{"formula": "C4H12AlF5N10", "sg": "Fdd2", "xc": "r²SCAN+rVV10", "elastic constant (C44) [GPa]": 10.4, "elastic constant (C55) [GPa]": 15.3, "elastic constant (C66) [GPa]": 10.7}
{"formula": "Y6IrSe5", "sg": "C2/m", "xc": "r2SCAN", "elastic constant (C11) [GPa]": 118, "elastic constant (C12) [GPa]": 34.1, "elastic constant (C13) [GPa]": 41.2, "elastic constant (C22) [GPa]": 119, "elastic constant (C23) [GPa]": 42.2, "elastic constant (C33) [GPa]": 108}
{"formula": "YBiWO6", "sg": "P-31c", "xc": "r2SCAN", "elastic constant (C11) [GPa]": 271, "elastic constant (C12) [GPa]": 135, "elastic constant (C13) [GPa]": 91.8, "elastic constant (C33) [GPa]": 130, "elastic constant (C44) [GPa]": 70.3, "elastic constant (C15) [GPa]": 12.8}
{"formula": "K2S2O7", "sg": "C2/c", "xc": "r2SCAN", "elastic constant (C46) [GPa]": -4.7}
{"formula": "C30H32N2", "sg": "P-1", "xc": "r²SCAN+rVV10", "elastic constant (C11) [GPa]": 14.2, "elastic constant (C12) [GPa]": 6.7, "elastic constant (C13) [GPa]": 8.8, "elastic constant (C22) [GPa]": 19.5, "elastic constant (C23) [GPa]": 8.1, "elastic constant (C33) [GPa]": 21.5}
{"formula": "Sr8P5Te", "sg": "I-4", "xc": "r²SCAN+rVV10", "elastic constant (C16) [GPa]": 2.0}
{"formula": "Tl2TeCl6", "sg": "Fm-3m", "xc": "r²SCAN+rVV10", "elastic constant (C11) [GPa]": 33.3, "elastic constant (C12) [GPa]": 17.6, "elastic constant (C44) [GPa]": 12.7}
{"formula": "Ca2Ag2Zn3", "sg": "C2/m", "xc": "r2SCAN", "elastic constant (C11) [GPa]": 84.4, "elastic constant (C12) [GPa]": 32.9, "elastic constant (C13) [GPa]": 32.4, "elastic constant (C22) [GPa]": 97.5, "elastic constant (C23) [GPa]": 53.1, "elastic constant (C33) [GPa]": 88.1}
{"formula": "C8H12Br4", "sg": "P21/c", "xc": "r²SCAN+rVV10", "elastic constant (C11) [GPa]": 16.3, "elastic constant (C12) [GPa]": 11.9, "elastic constant (C13) [GPa]": 7.8, "elastic constant (C22) [GPa]": 13.8, "elastic constant (C23) [GPa]": 7.0, "elastic constant (C33) [GPa]": 35.6}
{"formula": "TiRhPt4", "sg": "C2/m", "xc": "r2SCAN", "elastic constant (C11) [GPa]": 411, "elastic constant (C12) [GPa]": 197, "elastic constant (C13) [GPa]": 173, "elastic constant (C22) [GPa]": 391, "elastic constant (C23) [GPa]": 177, "elastic constant (C33) [GPa]": 445}
{"formula": "ZrTiCS", "sg": "P-6m2", "xc": "r2SCAN", "elastic constant (C11) [GPa]": 320, "elastic constant (C12) [GPa]": 96.0, "elastic constant (C13) [GPa]": 105, "elastic constant (C33) [GPa]": 349, "elastic constant (C44) [GPa]": 148}
{"formula": "Ba5SiSb2", "sg": "Pnma", "xc": "r²SCAN+rVV10", "elastic constant (C11) [GPa]": 39.8, "elastic constant (C12) [GPa]": 16.5, "elastic constant (C13) [GPa]": 12.2, "elastic constant (C22) [GPa]": 54.9, "elastic constant (C23) [GPa]": 25.3, "elastic constant (C33) [GPa]": 43.6}
{"formula": "BaAu2SiSe3S", "sg": "P1", "xc": "r²SCAN+rVV10", "elastic constant (C44) [GPa]": 8.2, "elastic constant (C55) [GPa]": 16.0, "elastic constant (C66) [GPa]": 15.6, "elastic constant (C14) [GPa]": -6.9, "elastic constant (C15) [GPa]": 0.0, "elastic constant (C16) [GPa]": 0.4}
{"formula": "Cu2BeGeS4", "sg": "I-42m", "xc": "r2SCAN", "elastic constant (C11) [GPa]": 124, "elastic constant (C12) [GPa]": 70.0, "elastic constant (C13) [GPa]": 69.7, "elastic constant (C33) [GPa]": 130, "elastic constant (C44) [GPa]": 58.7, "elastic constant (C66) [GPa]": 58.7}
{"formula": "C4H8BF4LiO", "sg": "P21/c", "xc": "r²SCAN+rVV10", "elastic constant (C46) [GPa]": 2.4}
{"formula": "TlZnAsO4", "sg": "P21", "xc": "r2SCAN", "elastic constant (C46) [GPa]": 1.1}
{"formula": "ZnCo(PO4)(OH)", "sg": "P-1", "xc": "r²SCAN+U", "elastic constant (C45) [GPa]": 5.6, "elastic constant (C46) [GPa]": -7.4, "elastic constant (C56) [GPa]": -4.4}
{"formula": "Gd3ZnAlS7", "sg": "P63", "xc": "r2SCAN", "elastic constant (C11) [GPa]": 107, "elastic constant (C12) [GPa]": 27.2, "elastic constant (C13) [GPa]": 41.9, "elastic constant (C33) [GPa]": 80.7, "elastic constant (C44) [GPa]": 33.1}
{"formula": "BaCuSnSb", "sg": "Cmcm", "xc": "r²SCAN+rVV10", "elastic constant (C44) [GPa]": 26.5, "elastic constant (C55) [GPa]": 29.0, "elastic constant (C66) [GPa]": 37.9}
{"formula": "Sc4CoPd2Ag", "sg": "R-3m", "xc": "r2SCAN", "elastic constant (C11) [GPa]": 164, "elastic constant (C12) [GPa]": 80.0, "elastic constant (C13) [GPa]": 74.4, "elastic constant (C33) [GPa]": 161, "elastic constant (C44) [GPa]": 42.4, "elastic constant (C14) [GPa]": -4.0}
{"formula": "NaSr4B3N6", "sg": "Im-3m", "xc": "r2SCAN", "elastic constant (C11) [GPa]": 160, "elastic constant (C12) [GPa]": 38.9, "elastic constant (C44) [GPa]": 35.5}
{"formula": "Y2PtGeSi", "sg": "C2/m", "xc": "r2SCAN", "elastic constant (C44) [GPa]": 62.6, "elastic constant (C55) [GPa]": 50.8, "elastic constant (C66) [GPa]": 63.9, "elastic constant (C15) [GPa]": 2.4, "elastic constant (C25) [GPa]": 8.7, "elastic constant (C35) [GPa]": 21.4}
{"formula": "Mg2VWO6", "sg": "P21/c", "xc": "r²SCAN+U", "elastic constant (C44) [GPa]": 79.3, "elastic constant (C55) [GPa]": 84.3, "elastic constant (C66) [GPa]": 105, "elastic constant (C15) [GPa]": 13.0, "elastic constant (C25) [GPa]": 1.5, "elastic constant (C35) [GPa]": -3.3}
{"formula": "Sc3ZrN3", "sg": "I-43m", "xc": "r2SCAN", "elastic constant (C11) [GPa]": 293, "elastic constant (C12) [GPa]": 101, "elastic constant (C44) [GPa]": 129}